Simulation summary

[RPBE//r2SCAN+rVV10] clean c-TaN(100), distorted, reaction MoO2(acac)2 → C10H13MoO6* + H* (by C-H scission, on the surface's metal atoms; MoO2(acac)2 = bis(acetylacetonato)dioxomolybdenum), A = 1.54 nm² per cell (remark: r2SCAN+rVV10 missed its lab check on barriers; crowded by its periodic images; its electronic state is in doubt; other bonds change too; the ideal slab's distortion is peculiar to this cell): largest barrier from a minimum on the path itself = 0.76 eV